Simulation summary

bare Ni(111), surface Ni atom (bonded to 9 Ni, and to C of the adsorbate; 0.1 Å above the adsorbate-free surface's top heavy atom; one of 6 alike) beside reacted Mo(CO)6 (split into C5MoO5 (on Ni) and CO (on Ni)), coverage 1.20 per nm² by r²SCAN ΔSCF on r²SCAN+rVV10 geometries (remark: its lab check passed, but had no case like this; its calibration, in a metal, may not carry over; other products may be lower; about the mean of a spin-split line) => Ni 2p3/2 core-level binding energy relative to EF (calibrated against one experimental peak) 852.21 eV
clean NiSi(010) slab (Miller indices referred to the Pnma cell with b shortest), surface Ni atom (bonded to 6 Si, and to W of the adsorbate; 1.3 Å below the adsorbate-free surface's top heavy atom) beside intact adsorbed WCl5, coverage 0.89 per nm² by r²SCAN ΔSCF on r²SCAN+rVV10 geometries (remark: its lab check passed, but had no case like this; the thin slab distorts; the surface is metastable, as it has a lower form; its calibration, in a metal, may not carry over; at best metastable, as a reacted form is lower) => Ni 2p3/2 core-level binding energy relative to EF (calibrated against one experimental peak) 853.34 eV